Si: the Si(001) surface with 1 As, 1 P, 1 Si and 2 H added, structure 9277b1
functional: PBEsol
relative energy (starting structure = 0): -1.79 eV